First-principles data

Crystal & Space group & Case & Theory & Result \\
\hline
GaLiSeS & I2$_{1}$2$_{1}$2$_{1}$ & +1.5% (001) biaxial strain & DFT (r2SCAN) & frequency of the lowest Γ-point optical mode (negative values denote imaginary frequencies) 91.30 cm⁻¹; orientationally averaged electronic relative permittivity ε$_{r}$,∞ 4.941; zero-frequency electronic refractive index (directional average) 2.223 \\
Au$_{2}$Ge$_{2}$BiSb & Pm & uniaxial [001] strain of +0.5% & r2SCAN+SOC & N(E) within ~0.2 eV of E$_{F}$ 0.433 states/eV per atom \\